DFT results

rev-vdW-DF2 on r²SCAN+rVV10 geometries gives one N2 molecule in amorphous MgSiO3 network (remark: not checked against measurements; a learned potential made the glass) a solution energy at the lowest site (from the free gas, negative if bound, median over 5 cells) of 0.48 eV. r²SCAN on r²SCAN+rVV10 geometries gives one Xe atom in a-Si:H with C_H = 10 at.% (simulation cell: H12Si108) (remark: not checked against measurements; a learned potential made the glass) a solution energy at the lowest site (from the free gas, negative if bound, median over 5 cells) of 0.80 eV. PBE0-D3(BJ) on r²SCAN+rVV10 geometries predicts that one triplet O2 molecule in amorphous Al3O3N network (remark: not checked against measurements; a learned potential made the glass; the search can miss sites where the gas takes an electron or reacts; in some cells the gas is partly an ion, which semilocal DFT favours, or another electronic state may be lower, or some of the gas's spin passes to the glass) has a solution energy at the lowest site (from the free gas, negative if bound, median over 5 cells) of 1.48 eV. rev-vdW-DF2 on r²SCAN+rVV10 geometries predicts that one Kr atom in amorphous Nb2O5 network (remark: not checked against measurements; a learned potential made the glass) has a solution energy at the lowest site (from the free gas, negative if bound, median over 5 cells) of 0.40 eV. PBE0-D3(BJ) on r²SCAN+rVV10 geometries gives one Cl2 molecule in non-crystalline SiO2 with 1 mol of OH per 6 mol of Si (simulation cell Si36O75H6) (remark: not checked against measurements; the glass is a bond-switching model) a solution energy at the lowest site (from the free gas, negative if bound, median over 5 cells) of -0.49 eV. r²SCAN+rVV10 gives one N2 molecule in borosilicate glass with an atomic ratio B:Si = 4:15 (modeled as Si30B8O72) (remark: not checked against measurements; the glass is a bond-switching model) a solution energy at the lowest site (from the free gas, negative if bound, median over 5 cells) of -0.32 eV and a solution energy at the lowest site with zero-point energy (from the free gas, negative if bound, median over 5 cells) of -0.29 eV. r²SCAN+rVV10 predicts that one Kr atom in amorphous Ga2O3 (remark: not checked against measurements; a learned potential made the glass) has a solution energy at the lowest site (from the free gas, negative if bound, median over 5 cells) of 1.20 eV and a solution energy at the lowest site with zero-point energy (from the free gas, negative if bound, median over 5 cells) of 1.23 eV. r²SCAN on r²SCAN+rVV10 geometries predicts that one Ne atom in amorphous GeSe2 network (remark: not checked against measurements; a learned potential made the glass) has a solution energy at the lowest site (from the free gas, negative if bound, median over 5 cells) of -0.05 eV.